Calculated properties

When the reaction Ru(acac)3* → Ru(acac)2* + acac* on Al-terminated RuAl(100) precovered with 1.9 CH3CH(CH2)CH3 per nm² (1.61 nm² cell, acac: acetylacetonate) is calculated with rev-vdW-DF2 (remark: this method missed its lab check on clean surfaces' barriers; a lower path may have been missed; any barrier to entering the layer is left out; no saddle, and the path may rise further), the maximum energy along the proposed reaction path, relative to the gas-phase reactant is -2.78 eV.
When thermal ALD of Ti5Si3 on Si/Ti-terminated Ti5Si3(0001) from Ti(C6H6)2, then SiH4 (doses: 10 Pa for 2 s then 100 Pa for 10 s, with 5 s purges) is calculated with a mean-field microkinetic model on RPBE//rev-vdW-DF2 (worse than guessing on published processes) (remark: this model missed its lab check; growth from the precursor alone may be false; the model has no sink for the precursor's carbon, so any that stays limits growth; no growth of Ti5Si3; that may be false, as this functional puts deposition too far uphill), the net GPC (Si, 300 °C) is 0.00 atoms/nm² and the net GPC (Ti, 300 °C) is 0.00 atoms/nm².
When the protolytic elimination of HCl from TiH<sub>3</sub>Cl + H<sub>2</sub> to form TiH<sub>4</sub> in the gas phase is calculated with collision-limit rate theory on PW6B95-D3(BJ)//ωB97X-D3(BJ) (remark: the same calculation in ωB97M-V missed its lab check on rates; no saddle was found, and the real rate may be far lower), the common logarithm of an upper bound on the second-order rate coefficient in cm³ molecule⁻¹ s⁻¹ at 100 °C in the infinite-pressure limit is -37.7, the common logarithm of an upper bound on the second-order rate coefficient in cm³ molecule⁻¹ s⁻¹ at 200 °C in the infinite-pressure limit is -31.6, the common logarithm of an upper bound on the second-order rate coefficient in cm³ molecule⁻¹ s⁻¹ at 300 °C in the infinite-pressure limit is -27.6 and the common logarithm of an upper bound on the second-order rate coefficient in cm³ molecule⁻¹ s⁻¹ at 400 °C in the infinite-pressure limit is -24.8.
When a (001)-stacked superlattice of MgO and ZnO, both in the sodium chloride structure (alternating layers 2 and 2 cation planes thick, unstressed, P4/nmm structure, pseudocubic setting with a ≤ b) is calculated with DFT-PBEsol (remark: the same calculation in PBEsol on the r2SCAN+rVV10 structure missed its lab check), the a-axis high-frequency permittivity ε<sub>∞</sub> is 4.23, the high-frequency dielectric constant along b is 4.23 and the ε^∞_cc is 4.04.
We ran harmonic transition-state theory on RPBE//rev-vdW-DF2 on the reaction Ru(CH2CHCH2)2(cod)* → Ru(CH2CHCH2)(cod)* + CH2CHCH2* on Ru(0001) precovered with 7.5 O per nm² (1.59 nm² cell, cod: 1,5-cyclooctadiene) (remark: the saddle is mainly another motion than the bond's breaking; may be too fast, as any rise to the separated fragments isn't counted; the reactant is unbound in this method, so this means little) and found that its log10 k<sub>fwd</sub> (s⁻¹) at 200 °C is 3.1, its log10 k<sub>fwd</sub> (s⁻¹) at 300 °C is 4.9 and its log10 k<sub>fwd</sub> (s⁻¹) at 400 °C is 6.2.
When a substitutional osmium impurity at the nitrogen site in orthorhombic MoN (molybdenum mononitride) (space group No. 62) is calculated with RPBE on r²SCAN geometries (remark: not checked against measurements; the perfect host can distort, which makes this less sure), the defect formation energy of dissolved Os, chemical potentials set by bulk Os and N<sub>2</sub> is 7.05 eV.
When an O atom (of a hydroxyl; neighbours Zn at 2.01 Å (which has 4 O), In at 2.28 Å (6 O), In at 2.30 Å (5 O); H at 0.987 Å; 0.99 Å from the defect) at interstitial H (charge +1; as a hydroxyl; nearest metals Zn at 2.4 Å, In at 2.6 Å, In at 2.7 Å, Zn at 2.9 Å and Zn at 3.0 Å) in a-InGaZnO<sub>4</sub> (cooling rate 3 K/ps) (1 eV smearing, energy calibration from the experimental ZnO peak position) is calculated with r²SCAN with half a core hole (remark: such values missed their lab check; a learned potential made the glass), the X-ray absorption onset E<sub>onset</sub> at the O K edge (0.25 Mb criterion) is 533.31 eV, the center of gravity of the O K-edge absorption from 528 to 548 eV is 539.82 eV, the O K-edge XANES peak energy (peak 1 of 3) is 534.9 eV, the energy of the 2nd of 3 peaks in the O K-edge XANES is 539.6 eV and the E<sub>peak</sub> (O K-edge absorption, peak 3 of 3) is 545.1 eV.
We ran ωB97M-V//r²SCAN+rVV10 on the ligand transfer F* + AlCl(CH3)2 → CH3* + AlFCl(CH3), which hands CH3 to a top Ca atom (originally bonded to 7 F) on CaF<sub>2</sub> (111) surface (1.52 nm² surface cell) (remark: not checked against measurements) and found that its reactant adsorption energy before reaction (negative means binding) is -1.74 eV and its energy change of reaction, separated reactants to products after desorption is 1.19 eV.
When the gas-phase dissociation AlMe2(hmds) → AlMe(hmds) + CH3 (hmds: bis(trimethylsilyl)amido) is calculated with ωB97M-V//ωB97X-D3(BJ) (remark: not checked against measurements), the 0 K bond dissociation energy is 3.71 eV.
We ran rev-vdW-DF2 on Ir substituting for one Si atom at a depth of 5.0 Å in Si/Ti-terminated TiSi(210) (axes b < c < a) (remark: this method missed its lab check on pure metals) and found that its E<sub>f</sub>(Ir_Si) with respect to solid Ir and Si is 0.76 eV.
We ran HISS on a substitutional lead impurity at the gallium site in monoclinic gallium sesquioxide (6-fold O-coordinated Ga site, mean distance 2.00 Å, total magnetic moment 1 μB for q = 0 and 0 μB for q = -1) (remark: one charge is never the lowest (negative U); the host also self-traps holes; such values missed their lab check) and found that its E<sub>em</sub>^vert (h⁺ capture, initial q = -1) is 2.72 eV and its E<sub>abs</sub> for hole photoemission to the valence band from q = 0 (vertical) is 5.17 eV.
When cleavage of the Al–O bond of Al(OH)<sub>2</sub>(H<sub>2</sub>O)–OSi(OH)<sub>3</sub>, a molecular model of aluminum silicate, by HF together with H<sub>3</sub>O⁺ in water (via initial addition of the incoming ligand to the metal, 1 M etchant as a preformed complex, 3 added explicit waters) is calculated with ωB97M-V/C-PCM//B3LYP-D4 (remark: this method missed its lab check; the change with temperature is unreliable; the metal has fewer neighbors than in many solids, so may react far more easily than its film; the metal may hold too few waters; ωB97M-V's barriers on metals are below measured ones; forms with a further bridge, which can be much lower, were left out), the log10 k (Eyring, per bond, k in s⁻¹, 80 °C, 1 M preassociated etchant) is 0.4.
When Mg_Ga with added H near the a-HfO<sub>2</sub>/a-InGaZnO<sub>4</sub> interface (d<sub>int</sub> = 3.1 Å (in a-InGaZnO<sub>4</sub>, from interface #1)) is calculated with HISS (remark: one site in one model; its depth differs with its charge; not checked against measurements), the detachment energy of hydrogen as a free atom when the Fermi level lies at the valence band edge of amorphous InGaZnO<sub>4</sub> is 6.75 eV and the energy gain on capture of a free H atom (positive if bound), Fermi level at the centre of the a-InGaZnO<sub>4</sub> gap is 4.98 eV.
We ran rev-vdW-DF2 on cyclo[CH2CH2CHCHCH] adsorbed on Si-terminated ZrSi2(021) (axes c < a < b) and found that its net Bader charge of the adsorbate is -0.67 e, its ΔWF on adsorption, 0.92 nm² per adsorbate is -0.71 eV and its highest-frequency harmonic mode of the adsorbate is 3109 cm^-1.
We ran HSE06 ΔSCF on r²SCAN+rVV10 geometries on a Si atom (in C6H14NSi; bonded to 2 H and N, and to N of the surface) of reacted SiH3(NiPr2) (split into C6H14NSi (on N and Si), H (on Si) and 2 × H (on N)) on beta-Si<sub>3</sub>N<sub>4</sub> (0001) (clean surface) (coverage = 0.67/nm2) (remark: its lab check passed, but had no case like this; the surface is metastable, as it has a lower form; other products may be lower) and found that its E<sub>B</sub>(Si 2p3/2) (adsorbate-free surface E<sub>vac</sub> = 0, calibrated to one experimental line) is 106.52 eV and its Si 2p3/2 binding energy shift relative to the substrate peak is -0.29 eV.
When hydrogen in an interstitial position paired with an oxygen interstitial in monoclinic hafnium(IV) oxide (space group No. 14) (total spin moment of 1 μB in the +2 charge state and 0 μB in the +1 charge state, with a metastable structure in the +2 charge state) is calculated with DD-r²SCAN (remark: the pair isn't bound at some charges; the carrier changes its orbital on the way; one charge is only metastable; the host also self-traps holes; from an extrapolated curve; such barriers missed their lab check, and real ones can be far lower), the classical barrier to hole trapping by the defect in charge state +1, from configuration-coordinate curves is 0.09 eV.
We ran r²SCAN with semicore states on an In atom (bonded to 5 O at 2.04 to 2.26 Å) (the higher in coupling of 2 such) in non-crystalline In-Ga oxide of metal composition In:Ga = 1:1 (pristine structure from quench run 6) (remark: such values missed their lab check, which had only other elements; a learned potential made the glass; the sign means little, as η is near 1) and found that its ¹¹⁵In quadrupole coupling C_Q (eQV_zz/h) is 245 MHz.
When an ordered monolayer of the carboxylic acid C13H26O2 (R-COOH → RCOO* + H*, R = dodecyl, H* on a surface anion) on clean wz-ZnO(10-10) surface (2.98 × 10¹⁴ molecules/cm², 1 per cell) is calculated with r²SCAN+rVV10 on rev-vdW-DF2 geometries (remark: not checked against measurements), the reaction energy per molecule relative to the uncoated surface and gas-phase molecules (negative = favorable) is -3.41 eV.
When an ordered substitutional alloy with Be occupying 1/8 of the In sites in InP (indium monophosphide) (space group No. 216) (electrically neutral F-43m cell of In<sub>7</sub>BeP<sub>8</sub>, tensile test along [111], fully relaxed apart from the imposed strain) is calculated with DFT-r2SCAN, the true stress σ at a tensile strain of 12.5% is 9.01 GPa, the true stress σ at a tensile strain of 15% is 10.1 GPa, the true stress σ at a tensile strain of 17.5% is 11.0 GPa, the true stress σ at a tensile strain of 18.9% is 11.0 GPa, the true stress σ at a tensile strain of 19.5% is 11.0 GPa and the true stress σ at a tensile strain of 20% is 10.9 GPa.
We ran DFT-r2SCAN on an O atom (bonded to 2 In and 1 Ga; 3.34 Å from the defect) at an O vacancy holding one H (charge +1; as H on metal; the missing O was bonded to 3 In and 1 Ga; nearest metals In at 2.1 Å, In at 2.1 Å, Ga at 2.4 Å, In at 2.6 Å and In at 3.6 Å) in non-crystalline In-Ga oxide of metal composition In:Ga = 3:1 (remark: not checked against measurements; a learned potential made the glass; without the cell's charged background, about 0.2 eV higher per unit of positive charge; with the core hole its sign may differ) and found that its initial-state ΔBE(O 1s) vs. the O mean in the defect-free film is -0.26 eV and its initial-state chemical shift of the O 1s XPS binding energy from the same atom's defect-free value is -0.09 eV.
When a Si dangling bond (backed by three N) with P in place of the Si near the interface of SiO2 on Si3N4 (model 2) (d<sub>int</sub> = 2.3 Å (in a-Si<sub>3</sub>N<sub>4</sub>, from interface #1)) is calculated with TASK (remark: one site in one model; shallow levels aren't counted; the defect moves or rebonds away from this site; its depth differs with its charge), the stable charge state q at E<sub>F</sub> = E<sub>V</sub> (amorphous Si<sub>3</sub>N<sub>4</sub>) is 0.00 e and the equilibrium charge state at E<sub>F</sub> = E<sub>C</sub> in a-Si<sub>3</sub>N<sub>4</sub> is -2 e.
When As on Si's site with added H near the interface of SiO2 on Si0.75Ge0.25(001) strained to Si (3.5 Å into the Si0.75Ge0.25 from interface 1) is calculated with TASK (remark: one site in one model; one charge is only metastable; the passivant doesn't stay bonded at the defect; its depth differs with its charge; the same calculation in HSE06 missed its lab check), the ε(+1/0) − E<sub>VBM</sub>, Si<sub>0.75</sub>Ge<sub>0.25</sub> is -0.37 eV.
When rs-ZnO with 2.08% Zr and 2.08% charge-compensating vacancies on the cation sites (fully relaxed, single Zn<sub>46</sub>ZrO<sub>48</sub> SQS) is calculated with r²SCAN+rVV10 (remark: this method missed its lab check), the energy difference from the wurtzite phase, E − E<sub>wurtzite</sub> is 112.4 meV per formula unit.
We ran r²SCAN-D4/SMD//B3LYP-D4 on aqueous Zr–N bond cleavage by H<sub>2</sub>O<sub>2</sub> (O–O bond intact) in the ZrF<sub>3</sub>-NHZr(OH)<sub>3</sub> cluster model of an oxidized zirconium nitride surface (3 added explicit waters, c(etchant) = 1 mol/L, via initial addition of the new group to the metal) (remark: this method missed its lab check; includes the metal's uptake of water; the metal may hold too few waters; forms with a further bridge, which can be much lower, were left out) and found that its product-complex free energy at 25 °C, referenced to the free reactants is -247.1 kJ/mol.
When an N atom (bonded to 2 C and Ti; one of 2 alike) of intact adsorbed Ti(NMe2)4 on clean Al(111) (coverage = 0.91/nm2) is calculated with RPBE ΔSCF on r²SCAN+rVV10 geometries (remark: its lab check passed, but had no case like this; partly dissociated, with a bond stretched by over 18%; the hole is probably overscreened in this small cell), the N 1s core-level binding energy relative to E<sub>F</sub> (calibrated against one experimental peak) is 398.35 eV.
When Si on Ga's site with added H near the interface of Al2O3 on GaN(0001) (d = 6.1 Å into GaN, interface 1: Ga-polar GaN(0001)/Al<sub>2</sub>O<sub>3</sub>) is calculated with TASK (remark: one site in one model; shallow levels aren't counted; the passivant doesn't stay bonded at the defect), the equilibrium trap charge state with the Fermi level at E<sub>v</sub> of GaN is 2 e and the stable defect charge state at E<sub>F</sub> = E<sub>C</sub> of GaN is 0.00 e.
We ran r²SCAN+rVV10 on MoF<sub>6</sub> on GaN(0001), top Ga atoms three-quarters OH-terminated and one-quarter H<sub>2</sub>O-terminated (undissociated, 0.95 molecules/nm²) (remark: partly dissociated, with a bond stretched by over 18%; the slab has an unscreened polarization field; the surface is metastable, as it has a lower form; at best metastable, as a reacted form is lower in r2SCAN+rVV10; a bond of the surface opens) and found that its E<sub>def</sub>,surf is 3.82 eV, its deformation energy of the adsorbate is 4.05 eV, its adsorbate-surface interaction energy relative to the deformed fragments is -9.34 eV and its E<sub>c</sub>^nl contribution to E<sub>ads</sub> is -0.49 eV.
We ran ωB97X-D3(BJ) on the gas-phase protolysis Ga(CH3)2Cl + HCl → Ga(CH3)Cl2 + CH4 and found that its entropy of the singlet transition state relative to the separated reactants at 298 K and 1 bar is -139.7 J/(mol K) and its ZPE correction to the singlet barrier height measured from the isolated reactants is 0.5 kJ/mol.
When polar orthorhombic (Pca21) Hf<sub>0.75</sub>Zr<sub>0.25</sub>O<sub>2</sub> with Ti on 6.25% of the cation sites (stress-free, one Hf<sub>23</sub>Zr<sub>7</sub>Ti<sub>2</sub>O<sub>64</sub> SQS, homogeneous ferroelectric reversal along the tetragonal-mediated path) is calculated with r²SCAN+rVV10 (remark: not checked against measurements), the energy barrier to polarisation reversal, ΔE<sub>b</sub> is 67.2 meV per formula unit, the relative energy of the reversed state (initial state = 0, dopants not redistributed) is 1.4 meV per formula unit and the ½ΔP on switching, c-axis component is 54.0 μC/cm².
When an O atom (neighbours Zn at 1.82 Å (which has 4 O), Zn at 1.88 Å (4 O), Zn at 1.92 Å (4 O); 3.14 Å from the defect) at an O vacancy holding one H (charge +1; as H on metal; the missing O was bonded to 4 Zn; nearest metals Zn at 1.8 Å, Zn at 1.9 Å, Zn at 2.6 Å, Zn at 2.7 Å and Zn at 3.1 Å) in non-crystalline Ga-Zn oxide of metal composition Ga:Zn = 1:5 is calculated with LAK on r²SCAN geometries (remark: such values missed their lab check; a learned potential made the glass), the C_Q(¹⁷O) is 4.22 MHz and the quadrupole asymmetry parameter η is 0.33.
When silicon on the carbon site paired with a substitutional vanadium impurity at the silicon site in 4H-carborundum (space group No. 186) (4H polytype, charge +2, spin 1/2, on the hexagonal site of C and the hexagonal site of Si, about Cs symmetry, nucleus: Si with 3 C at 1.77 to 1.92 Å and 1 V at 2.17 Å, 2.17 Å from the atom with the most spin, mean of 3 alike) is calculated with r²SCAN on HSE06 geometries, the site spin magnetisation (Voronoi-cell integration) is -0.001 electrons.
When the reaction CH2CH(CH2)O* + O* → CH2CH(CH)O* + OH* on Rh(100) is calculated with harmonic transition-state theory on rev-vdW-DF2 (remark: this method missed its lab check on barriers), the log10 of the forward rate coefficient in s⁻¹ per surface site at 200 °C, for unit coverages of the reactants is 2.3, the log10 of the forward rate coefficient in s⁻¹ per surface site at 300 °C, for unit coverages of the reactants is 4.1, the log10 of the forward rate coefficient in s⁻¹ per surface site at 400 °C, for unit coverages of the reactants is 5.4 and the log10 k<sub>b</sub> (s⁻¹ per site, unit coverages) at 300 °C is 5.1.